Computed values

1. amorphous InGaZnO4 of low density (5.24 g/cm³), O atom (bonded to 1 In, 1 Ga and 2 Zn; 3.31 Å from the defect) at interstitial H (charge +1; as a hydroxyl; nearest metals Ga at 2.5 Å, Zn at 2.5 Å, Zn at 2.9 Å, In at 3.1 Å and In at 3.4 Å): r²SCAN (remark: not checked against measurements; a learned potential made the glass; without the cell's charged background, about 0.2 eV higher per unit of positive charge; with the core hole its sign may differ) initial-state O 1s binding-energy shift (relative to its element's mean in the defect-free film) -0.10 eV, initial-state O 1s binding-energy shift (relative to the same atom without the defect) -0.22 eV